Compound & Space group & Case & Functional & Result \\
\hline
HfZrS2Se2 & - & sheet & LDA & valence band maximum below the vacuum level 6.13 eV \\
tetragonal yttrium bismuth oxide (Y2BiO2) & I4/mmm, No. 139 & Se dopant on an O site, 1 out of 10 & LDA & mean density of states in a window of roughly ±0.4 eV centred on EF 0.136 states/eV per atom \\
monoclinic germanium dioxide (GeO2) & C2/m, No. 12 & (001) facet, 6.0 Å slab & SOGGA & valence band maximum below the vacuum level 8.31 eV \\
hexagonal titanium molybdenum nitride (TiMo3N4) & P6_3/mmc, No. 194 & O dopant on a N site (next to 6 Mo), 1 out of 16 & r2SCAN+D3(BJ)-ATM & substitution energy E_sub -1.27 eV \\